formula, symmetry, theory, result
LiSe2V, #194, r2SCAN+rVV10, volumetric mass density 5.11 g/cm^3; signed distance to the hull of all other phases (positive above) 45 meV/atom; cohesion energy 4.11 eV/atom
InMg2, #189, r2SCAN, volumetric mass density 4.00 g/cm^3; signed distance to the hull of all other phases (positive above) -7 meV/atom; cohesion energy 2.07 eV/atom; D(E_F) 0.32 per eV per atom
BaSn3, #221, PBE, volumetric mass density 6.61 g/cm^3; signed distance to the hull of all other phases (positive above) 82 meV/atom; cohesion energy 3.24 eV/atom; D(E_F) 0.25 per eV per atom
MnNbSb, #216, r2SCAN, volumetric mass density 7.96 g/cm^3; cohesion energy 4.22 eV/atom; D(E_F) 0.341 per eV per atom